DFT results

DFT (r2SCAN) run on Cu (space group Fm-3m), vanadium (V, which isn't a vacancy) on Cu's site next to a vacancy of Cu, in the lowest form on its migration path (remark: the same calculation in PBEsol missed its lab check) finished: V_rel = -0.1 Å3
hybrid DFT (HSE06) run on GaN (gallium(III) nitride), Ge substitutional on N, most favourable atomic arrangement for each defect charge (remark: not checked against measurements) finished: relaxation volume at charge +1, Fermi level at the top of the valence band = 18.0 Å3, relaxation volume in charge state +1 with the Fermi level at the conduction band minimum = 24.1 Å3, strain derivative of the defect formation energy, dE_f/dε, for biaxial tension in the (001) plane, q = +1, EF at the VBM = -268 meV/%, formation energy strain slope, uniaxial tension ∥ [100], q = +1, EF − E_VBM = 0 = -91 meV/%
DFT (PBEsol) run on B20 CoSi (space group P213), Ge on Co's site (remark: not checked against measurements) finished: V_rel = 8.4 Å3, strain derivative of the formation energy under tensile biaxial strain in the (001) plane = -154 meV/%, slope of defect formation energy vs. axial tensile strain, uniaxial stress in the [100] direction = -55 meV/%
DFT (r2SCAN) run on trigonal Ni2Al3 (space group P-3m1), W substitutional on Al, Al 1a site finished: relaxation volume in a 180-site supercell = 4.0 Å3, minimum interatomic distance between the defect atom and Ni = 2.42 Å, QTAIM charge of the W defect atom = 0.43 e
hybrid DFT (HSE06) run on m-hafnia, complex formed by a Si substitutional on Hf and a Cu interstitial defect, most favourable atomic arrangement for each defect charge (remark: not checked against measurements) finished: relaxation volume at charge +2, Fermi level at the top of the valence band = 0.0 Å3, relaxation volume in charge state +2 with the Fermi level at the conduction band minimum = 0.2 Å3
hybrid DFT (HSE06) run on AlN (aluminum nitride), complex formed by a vacant Al site and a vacant N site, most favourable atomic arrangement for each defect charge (remark: not checked against measurements) finished: relaxation volume at charge -1, Fermi level at the top of the valence band = 4.5 Å3, relaxation volume in charge state -1 with the Fermi level at the conduction band minimum = -2.5 Å3, strain derivative of the defect formation energy, dE_f/dε, for biaxial tension in the (001) plane, q = -1, EF at the VBM = -230 meV/%, strain sensitivity of the defect formation energy under [100] uniaxial tensile stress, signed minimum over orientations (q = -1, Fermi level at VBM) = -83 meV/%, max. dE_f/dε over orientations (uniaxial stress ∥ [100], tensile ε > 0, q = -1, EF = E_VBM) = -80 meV/%
r²SCAN (VASP) run on cubic Al (aluminum) (space group Fm-3m), Zr_Al at the (111) intrinsic stacking fault finished: defect relaxation volume away from the fault, in the bulk-like region = 9.3 Å3
hybrid DFT (HSE06) run on diamond cubic Si (space group Fd-3m), S on Si's site next to interstitial F, in its lowest form at each charge finished: V_rel (q = 0) = 9.5 Å3, rate of change of formation energy with (001) in-plane biaxial tensile strain at charge 0 = -73 meV/%, rate of change of the formation energy with uniaxial-stress tensile strain along [110], q = 0, lowest value over orientations = -96 meV/%, highest slope of formation energy vs. tensile strain among defect orientations, uniaxial stress along [110], charge 0 = 27 meV/%
DFT (r2SCAN) run on cubic calcium fluoride, complex formed by an O substitutional on F and a H interstitial defect, most favourable atomic arrangement for each defect charge (remark: not checked against measurements) finished: relaxation volume at charge +1, Fermi level at the top of the valence band = 7.3 Å3, relaxation volume in charge state +1 with the Fermi level at the conduction band minimum = 18.1 Å3
DFT (PBEsol) run on monoclinic zirconium dioxide (space group P21/c), C interstitial defect, in the lowest-lying minimum on its diffusion path (remark: not checked against measurements) finished: relaxation volume at charge -2, Fermi level at the top of the valence band = 15.2 Å3, relaxation volume in charge state -2 with the Fermi level at the conduction band minimum = 13.3 Å3
DFT (PBEsol) run on Ni (nickel), lattice vacancy, in the lowest-lying minimum on its diffusion path (remark: the same calculation in RPBE missed its lab check) finished: V_rel = -3.7 Å3
DFT (r2SCAN) run on ZnTe (space group F-43m), interstitial H, in the lowest form on its migration path (remark: a rival form or path lies close; not checked against measurements) finished: relaxation volume at charge +1, Fermi level at the top of the valence band = 18.1 Å3, relaxation volume in charge state +1 with the Fermi level at the conduction band minimum = 34.3 Å3
DFT (r2SCAN) run on cubic BN (boron nitride) (space group F-43m), Cu substitutional on B, most favourable atomic arrangement for each defect charge (remark: not checked against measurements) finished: V_rel (q = 0) = 8.8 Å3, minimum dE_f/dε over defect orientations for biaxial tensile strain in the (001) plane, charge state 0 = -383 meV/%, biaxial strain coefficient of the defect formation energy ((001) plane, tensile positive), highest value over all orientations, charge state 0 = -315 meV/%, rate of change of the formation energy with uniaxial-stress tensile strain along [110], q = 0, lowest value over orientations = -247 meV/%, highest slope of formation energy vs. tensile strain among defect orientations, uniaxial stress along [110], charge 0 = -138 meV/%
hybrid DFT (HSE06) run on zinc-blende silicon carbide, P substitutional on Si, most favourable atomic arrangement for each defect charge (remark: not checked against measurements) finished: relaxation volume at charge +1, Fermi level at the top of the valence band = -2.7 Å3, relaxation volume in charge state +1 with the Fermi level at the conduction band minimum = -3.1 Å3, strain derivative of the defect formation energy, dE_f/dε, for biaxial tension in the (001) plane, q = +1, EF at the VBM = 51 meV/%, formation energy strain slope, uniaxial tension ∥ [110], q = +1, EF − E_VBM = 0 = 27 meV/%
DFT (r2SCAN) run on β-silicon nitride, Ar interstitial defect, in the lowest-lying minimum on its diffusion path (remark: not checked against measurements) finished: V_rel (q = 0) = 5.4 Å3
DFT (PBEsol) run on alpha-titanium, substitutional Ag impurity (remark: this method missed its lab check) finished: V_rel = -0.6 Å3, strain derivative of the formation energy under tensile biaxial strain in the (001) plane = 25 meV/%, slope of defect formation energy vs. axial tensile strain, uniaxial stress in the [100] direction = 7 meV/%
DFT (PBEsol) run on InP (indium(III) phosphide), complex formed by a Ti substitutional on In and a vacant In site, in the lowest-lying minimum on its diffusion path (remark: the same calculation in r2SCAN missed its lab check) finished: relaxation volume at charge -2, Fermi level at the top of the valence band = -31.7 Å3, relaxation volume in charge state -2 with the Fermi level at the conduction band minimum = -57.4 Å3
hybrid DFT (HSE06) run on bixbyite indium(III) oxide, Os substitutional on In, most favourable atomic arrangement for each defect charge (remark: not checked against measurements) finished: relaxation volume at charge +2, Fermi level at the top of the valence band = -3.3 Å3, relaxation volume in charge state +2 with the Fermi level at the conduction band minimum = 8.6 Å3
DFT (r2SCAN) run on Ge (germanium), substitutional O impurity, most favourable atomic arrangement for each defect charge finished: relaxation volume at charge -2, Fermi level at the top of the valence band = -7.7 Å3, relaxation volume in charge state -2 with the Fermi level at the conduction band minimum = -22.6 Å3, minimum dE_f/dε over defect orientations for biaxial tensile strain in the (001) plane, q = -2, EF at the VBM = -4 meV/%, maximum dE_f/dε over defect orientations for biaxial tensile strain in the (001) plane, q = -2, EF at the VBM = 144 meV/%, strain sensitivity of the defect formation energy under [110] uniaxial tensile stress, signed minimum over orientations (q = -2, Fermi level at VBM) = -2 meV/%, max. dE_f/dε over orientations (uniaxial stress ∥ [110], tensile ε > 0, q = -2, EF = E_VBM) = 140 meV/%
RPBE run on Mo (molybdenum), substitutional Pt impurity (remark: the same calculation in PBEsol missed its lab check) finished: V_rel = -0.1 Å3, strain derivative of the formation energy under tensile biaxial strain in the (110) plane = 1 meV/%, slope of defect formation energy vs. axial tensile strain, uniaxial stress in the [100] direction = 0 meV/%
RPBE run on body-centered cubic tantalum metal, substitutional Si impurity (remark: the same calculation in PBEsol missed its lab check) finished: V_rel = -5.0 Å3, strain derivative of the formation energy under tensile biaxial strain in the (110) plane = 58 meV/%, slope of defect formation energy vs. axial tensile strain, uniaxial stress in the [100] direction = 14 meV/%
DD-r²SCAN run on β-Ga2O3 (space group C2/m), In on Ga's site next to a vacancy of Ga, in its lowest form at each charge (remark: not checked against measurements) finished: relaxation volume at charge -2, Fermi level at the top of the valence band = 7.9 Å3, relaxation volume in charge state -2 with the Fermi level at the conduction band minimum = -6.5 Å3
RPBE run on rock-salt TiN (space group Fm-3m), Au on Ti's site next to a vacancy of Ti, in the lowest form on its migration path (remark: not checked against measurements) finished: V_rel = 8.6 Å3
DFT (r2SCAN) run on hexagonal TiB2 (titanium diboride) (space group P6/mmm), bound H–vacancy pair, with the vacancy on the Ti site,, H in 1-fold B coordination (remark: rough, from a coarse k-mesh) finished: V_rel = -1.4 Å3